Zr4InBiN2 (P-6m2) was studied in r2SCAN (remark: metallic, and in good metals electrons carry most of the heat), where its bulk over shear modulus equals 3.20, its longitudinal sound speed equals 4.78 km/s, its transverse sound speed equals 2.25 km/s, its mean sound speed equals 2.53 km/s, its Debye temperature equals 288 K and its minimum lattice thermal conductivity equals 0.76 W/(m K).
Within r2SCAN+rVV10, (NH₄)₂S₂O₈ (P2₁/c, #14) is found to have a hole mass (along [10−1]) of 28 m_e, a hole mass (along b) of 37 m_e and a hole mass (at 21° from the normal to the bc plane) of 50 m_e.
Within r2SCAN, AuInP₂ (C2/m, #12) is found to have an elastic constant (C46) of -1.5 GPa.
Within r2SCAN, hcp dysprosium is found to have a resistivity times mean free path along worst axis of 20.2 ×10⁻¹⁶ Ω m² and a spin polarisation of current of 3 %.
Within r2SCAN, Ba₃Mg₂Ag₂Au₄ (P-3m1, #164) is found to have a states at the Fermi level of 0.32 per eV per atom.
Within r2SCAN+rVV10, Tl2CS3 (C2/c) is found to have a mean Bader charge (Tl) of 0.62 e, a mean Bader charge (C) of -0.59 e and a mean Bader charge (S) of -0.22 e.
Sc4GaSiC2 (P-6m2) was studied in r2SCAN, where its unscreened plasma energy of free electrons equals 4.35 eV, its least unscreened plasma energy over polarisations equals 0.35 eV, its lowest plasmon equals 13.17 eV, its plasmonic quality −ε1/ε2 at 633 nm equals 0.17, its sunlight absorbed by an opaque piece equals 46 % and its daylight through a 10 nm film equals 35 %.
Within r2SCAN+U+rVV10, RbAgCoBr₅ (C2/c, #15) is found to have a nearest neighbours (Co–Br) of 2.40 Å, a nearest neighbours (Ag–Br) of 2.53 Å and a nearest neighbours (Rb–Br) of 3.40 Å.